Simulation summary

r²SCAN+rVV10 predicts that Bi3PoCl7 [No. 156] has a field gradient Vzz (Bi) of -60.4 ×10²¹ V/m², a field gradient's asymmetry (Bi) of 0.01, a quadrupole coupling size (Bi) of 616 MHz, a highest NQR line (Bi) of 103 MHz, a field gradient Vzz (Po) of 32.8 ×10²¹ V/m² and a field gradient's asymmetry (Po) of 0.00. r²SCAN gives KYC8O8 [No. 124] a field gradient Vzz (C) of 3.83 ×10²¹ V/m², a field gradient's asymmetry (C) of 0.51, a field gradient Vzz (O) of -13.4 ×10²¹ V/m², a field gradient's asymmetry (O) of 0.63, a quadrupole coupling size (O) of 8.32 MHz and a highest NQR line (O) of 2.34 MHz. r²SCAN+rVV10 predicts that BaAg2SiTeSe3 [No. 1] has a field gradient Vzz (Te) of 36.6 ×10²¹ V/m² and a field gradient's asymmetry (Te) of 0.83. r²SCAN+rVV10 predicts that CaYAgTe3 [No. 62] has a field gradient Vzz (Ag) of 1.23 ×10²¹ V/m², a field gradient's asymmetry (Ag) of 0.80, a field gradient Vzz (Ca) of -1.28 ×10²¹ V/m², a field gradient's asymmetry (Ca) of 0.94, a quadrupole coupling size (Ca) of 1.26 MHz and a highest NQR line (Ca) of 0.245 MHz. r²SCAN gives CaLaMg2Ni [No. 123] a field gradient Vzz (Ca) of 0.88 ×10²¹ V/m², a field gradient's asymmetry (Ca) of 0.00, a quadrupole coupling size (Ca) of 0.872 MHz, a highest NQR line (Ca) of 0.187 MHz, a field gradient Vzz (La) of 6.10 ×10²¹ V/m² and a field gradient's asymmetry (La) of 0.00. r²SCAN predicts that NaVOF4·H2O [No. 33] has a field gradient Vzz (Na) of 0.184 ×10²¹ V/m², a field gradient's asymmetry (Na) of 0.56, a quadrupole coupling size (Na) of 0.463 MHz, a highest NQR line (Na) of 0.243 MHz, a field gradient Vzz (V) of -1.80 ×10²¹ V/m² and a field gradient's asymmetry (V) of 0.23. r²SCAN gives YAu2Zn3 [No. 12] a field gradient Vzz (Y) of 1.92 ×10²¹ V/m² and a field gradient's asymmetry (Y) of 0.77. r²SCAN gives Yb2HfH8 [No. 44] a field gradient Vzz (Hf) of 23.5 ×10²¹ V/m², a field gradient's asymmetry (Hf) of 0.16, a quadrupole coupling size (Hf) of 1911 MHz and a highest NQR line (Hf) of 408 MHz.